Mg-doped tetragonal (P42/nmc) Hf0.25Zr0.75O2 with Mg on 6.25% of cation sites and compensating vacancies on 3.12% of O sites (stress-free, one quasi-random Zr23Hf7Mg2O62 cell) was studied in r2SCAN+rVV10, where its effective coordination number (ECN) of Mg equals 5.0, its mean interatomic distance from Mg to its bonded neighbors equals 2.065 Å, its effective coordination number (ECN) of Zr equals 6.7, its mean interatomic distance from Zr to its bonded neighbors equals 2.151 Å, its effective coordination number (ECN) of Hf equals 6.6 and its mean interatomic distance from Hf to its bonded neighbors equals 2.133 Å.

Within r2SCAN+rVV10, antipolar orthorhombic (Pbca) Hf0.5Zr0.5O2 with Mg on 6.25% of the cation sites and compensating vacancies on 3.12% of the O sites (clamped to the polar phase's (001) plane at 0% biaxial strain, in its own lowest orientation, one quasi-random Hf15Zr15Mg2O62 cell) is found to have an effective coordination number (ECN) of Mg of 5.5, a mean interatomic distance from Mg to its bonded neighbors of 2.121 Å, an effective coordination number (ECN) of Hf of 6.7, a mean interatomic distance from Hf to its bonded neighbors of 2.130 Å, an effective coordination number (ECN) of Zr of 6.7 and a mean interatomic distance from Zr to its bonded neighbors of 2.148 Å.

Within r2SCAN+rVV10, a rock-salt MgO supercell with 12 of its 16 Mg atoms replaced by Be (lowest arrangement found, stress-free, space group C2/m) (remark: not checked against measurements; the rock-salt cell is probably only metastable; the structure is a saddle, not a minimum) is found to have an ECN of Mg of 5.8, a maximum displacement of magnesium atoms from their ideal sites of 0.12 Å and a maximum displacement of oxygen atoms from their ideal sites of 0.28 Å.

Within r2SCAN+rVV10, P21/c Hf0.75Zr0.25O2 with 3.12% of the cations replaced by Mg, charge-balanced by O vacancies at 1.56% site concentration (stress-free, one quasi-random Hf23Zr8MgO63 cell) is found to have an effective coordination number (ECN) of Mg of 5.7, a mean interatomic distance from Mg to its bonded neighbors of 2.109 Å, an effective coordination number (ECN) of Hf of 6.7, a mean interatomic distance from Hf to its bonded neighbors of 2.125 Å, an effective coordination number (ECN) of Zr of 6.6 and a mean interatomic distance from Zr to its bonded neighbors of 2.131 Å.